Simulation summary

GGA-PBE gives CuGaSSe in #9 (under biaxial strain of +1.5% in the (001) plane) a longest S–neighbour distance in the first coordination sphere of 2.355 Å and a strain perpendicular to the (001) plane of -1.723 %.